Simulation summary

We ran r2SCAN+SOC on Si-site Ge (site 4 of 6) in Si11C (P-4m2) (substituted fraction x = 1/44) and found that its substitution energy is 0.1 eV.

When a neutral Br vacancy in a sheet of Ac2SiBr2 (35-atom cell) is calculated with HISS, the max. atomic spin moment ms is 0.042 Bohr magnetons.

We ran SevenNet-0 (machine-learned potential) on Ba-site Rb in BaZnIn4 (P2_1/m) (substituted fraction x = 1/4) and found that its substitution energy is 1.4 eV.

When In-site Sn in La3In4Ge (I4/mcm) (substituted fraction x = 1/16) is calculated with DFT-PBEsol, the mean density of states in a window of roughly ±0.4 eV centred on EF is 0.629 states/eV per atom.

When Rb3K2CuP2 (R-3m) is calculated with DFT-r2SCAN, the K0 is 21 GPa.

When a neutral Ta-site vacancy in LaTa2N4 (Cmcm) (42-atom cell, μi = μi(pure element)) is calculated with DFT-PBEsol, the defect formation enthalpy ΔHf is 5.4 eV.

When NiAl2Ru2 (P4/m) is calculated with PET-OMat-S (machine-learned potential), the elastic stiffness c44 is 131.2 GPa, the largest normal-mode wavenumber at the simulation cell's Brillouin-zone center is 372.2 cm^-1, the Poisson's ratio from the Hill-averaged bulk and shear moduli is 0.284, the vL (polycrystal) is 6.323 km/s, the transverse acoustic velocity vT in polycrystalline form is 3.470 km/s and the elastic Debye temperature θD is 489.1 K.

We ran DFT-PBEsol on SiGe3C4 (Amm2) and found that its K0 is 180 GPa.

When PdAg3 (P6_3/mmc) is calculated with DFT (LDA), the mean density of states in a window of roughly ±0.4 eV centred on EF is 0.289 states/eV per atom.

When the (110) ScZrInGa surface (P4mm) (6.5 Å thick film) is calculated with PET-MAD-S 1.6 (machine-learned potential), the E_surf is 1.3 J m⁻².

When CoPd2Al3 (P4/mmm) is calculated with DFT-HSE06, the mean density of states in a window of roughly ±0.2 eV centred on EF is 0.292 states/eV per atom, the spin polarisation in the vicinity of the Fermi level is -20.45 % and the max. atomic spin moment ms is 1.452 Bohr magnetons.

We ran PET-MAD-S 1.6 (machine-learned potential) on Si5CGe4 (Cm) and found that its cell volume per atom is 19 Å³ per atom.

We ran rMGGAC on La-site Ba in LaCoH6 (R-3m) (substituted fraction x = 1/4) and found that its net spin magnetic moment per cell is 1 Bohr magnetons and its max. atomic spin moment ms is 0.386 Bohr magnetons.

When Fe5Pt (R-3m) is calculated with DFT-PBEsol (remark: not the ground state), the softest optical mode frequency at q = 0 (negative if unstable) is 71.76 cm^-1.

When Y-site Hf (next to 2 Pt, 1 S and 3 Se) in Y4PtSe2S (P2/m) (substituted fraction x = 1/16) is calculated with DFT-r2SCAN, the mean density of states in a window of roughly ±0.4 eV centred on EF is 0.517 states/eV per atom.

When O-site F (site 1 of 2) in Nb4O5 (P4_2/nmc) (substituted fraction x = 1/20) is calculated with DFT-r2SCAN, the substitution energy is -0.2 eV.

When a film, in (001) orientation, of EuCrO3 (~8 Å thick, outermost O replaced by S) is calculated with DFT-HSE06, the total magnetic moment per atom is 1.8 μB per atom.

When the (10-10) PtAs surface (P6_3/mmc) (10.1 Å thick film) is calculated with r2SCAN+D3(BJ) (remark: doubtful: it includes the strain energy of another functional's geometry), the E_surf is 1.0 J m⁻².

When the (11-20) sodium diselenide surface (P6_3/mmc) (9.3 Å thick film) is calculated with DFT-HSE06, the ionisation energy is 4.7 eV.

When La2Pd4InAl3 (C222) is calculated with OFR2, the mean density of states in a window of roughly ±0.4 eV centred on EF is 0.672 states/eV per atom.

When ScGaO3 (P63cm) is calculated with DFT-PBEsol, the cell volume per atom is 11 Å³ per atom.

When neutral antisite Rh on the Li sublattice in LiScRhSb (F-43m) (64-atom cell, μi = μi(pure element)) is calculated with MACE-MPA-0 (machine-learned potential), the defect formation enthalpy ΔHf is 0.7 eV.

We ran HISS+SOC on the (010) La2AlSi surface (Amm2) (9.0 Å thick film) (remark: doubtful: it includes the strain energy of another functional's geometry) and found that its E_surf is 1.2 J m⁻².

When Rh-site Pt in Mg3TiRh4 (P4/mmm) (substituted fraction x = 1/16) is calculated with DFT-r2SCAN, the mean density of states in a window of roughly ±0.4 eV centred on EF is 0.352 states/eV per atom.